Computed values

We ran GGA-PBEsol on PbS3SnZn in P3m1 and found that its mass per unit volume is 6.225 g/cm3, its mean nearest-neighbour (NN) spacing is 2.687 angstrom, its unit cell dimension a is 3.905 angstrom, its c lattice constant is 9.848 angstrom and its average nearest-neighbor distance at the 6-coordinate Zn site is 2.619 angstrom.

We ran GGA-PBEsol on MgTe6Zn5 in P3m1 (remark: doubtful) and found that its average electronic part of the relative permittivity is 8.227, its lattice thermal conductivity (κxx + κyy + κzz)/3 at 300 K is 10.19 W/(m K), its lattice thermal conductivity κ⊥ (normal to c) at 300 K is 11.17 W/(m K), its lattice thermal conductivity parallel to c (300 K) is 8.238 W/(m K), its mean phonon thermal conductivity κph at 300 K, excluding phonon-isotope scattering is 10.51 W/(m K) and its n_avg (long-wavelength limit, mean over directions) is 2.868.

When Hf2N2Se in P63/mmc is calculated with r²SCAN, the V/N is 14.8 Å³ per atom.

We ran DFT-LDA on Sr2AlGeP in P21/m and found that its calculated bandgap energy is 0.00 eV.

We ran GGA-PBEsol on CrMoV2 in Immm and found that its V/N is 13.0 Å³ per atom.

When CCoY in P42/mmc is calculated with rev-vdW-DF2, the electronic DOS in a window of about ±0.4 eV centered on the Fermi energy is 0.719 states/eV per atom, the spin polarisation in the vicinity of the Fermi level is -19.98 % and the maximum atom-resolved spin moment is 0.317 μB.

We ran HSE on Au2BaMgSn in F222 and found that its V/N is 25.7 Å³ per atom.

We ran DFT-LDA on AgSeTeY in R-3m (remark: doubtful: it includes the strain energy of another functional's geometry) and found that its E_f is -1.02 eV atom⁻¹.

When Ge3N4 in P31c (+3.6% biaxial strain in the (11-20) plane, other dimensions held) is calculated with HSE, the calculated bandgap energy is 3.05 eV.

We ran r2SCAN+SOC on ordered Ta0.5Nb0.5W in Pm and found that its electronic DOS in a window of about ±0.2 eV centered on the Fermi energy is 0.747 states/eV per atom and its Fermi-surface average of vF is 5.386 10⁵ m/s.

When Mg5Si in P-62m is calculated with revTPSS, the calculated bandgap energy is 0.00 eV.

We ran DFT-LDA on Ge3Se8Te in R-3m (remark: doubtful: it includes the strain energy of another functional's geometry) and found that its E_f is -0.10 eV atom⁻¹.

When GeBi4STe6 in P-3m1 is calculated with DFT-LDA, the minimum optical phonon frequency ω_min at the Γ point (imaginary modes negative) is 18.80 1/cm.

We ran LAK on Al2CuTi in P4/mmm and found that its calculated bandgap energy is 0.00 eV.

When AgLaZn2 in R-3m is calculated with PET-OMat-S (machine-learned potential) (remark: doubtful: it relaxed to a cell whose proportions differ from the given one's by over 8%), the shear modulus (VRH average) is 13.07 GPa, the modulus of elasticity (Hill average) is 36.23 GPa, the C11 is 97.05 GPa, the C12 is 51.46 GPa, the C13 is 48.56 GPa and the C33 is 46.10 GPa.

When ordered BeSe0.25Te0.75 in P-4m2 (under 4 GPa pressure) is calculated with r²SCAN, the V/N is 20.1 Å³ per atom.